First-principles data

Task: estimate the r2SCAN on r2SCAN+rVV10 geometries result for a surface Ta atom (bonded to 4 N, and to O and C of the adsorbate; 0.5 Å below the adsorbate-free surface's top heavy atom; one of 2 alike) beside intact adsorbed CO2 on clean, distorted cubic TaN(100) surface (coverage = 0.65/nm2) (remark: the thin slab distorts; the surface is metastable, as it has a lower form; a bond of the surface opens).
Answer: Bader charge of Ta (ground state) 1.85 e and Bader charge of Ta (with the core hole, counting its charge) 1.34 e

Task: estimate the r2SCAN result for Ta_i in amorphous Al₂O₃ (charge 0 e, most stable site in each amorphous cell, cell-averaged) (remark: a learned potential made the glass).
Answer: Bader charge of Ta 0.73 e and net spin moment 1 μB

Task: estimate the r2SCAN on r2SCAN+rVV10 geometries result for a Ta atom (bonded to 5 Cl, and to N of the surface) of intact adsorbed TaCl5 on β-Si₃N₄ (0001) surface without adsorbates (coverage = 0.67/nm2) (remark: the surface is metastable, as it has a lower form; partly dissociated, with a bond stretched by over 18%).
Answer: Bader charge of Ta (ground state) 2.48 e